compound; space group; system; theory; result
Zn3SeTe2; C222, orthorhombic; (001) plane strained biaxially by -0.75%; HSE06 hybrid DFT; calculated bandgap energy 1.2 eV
In3AlNAs3; P3m1, trigonal; -; GFN1-xTB (tight binding); mean atomic volume 23 Å³ per atom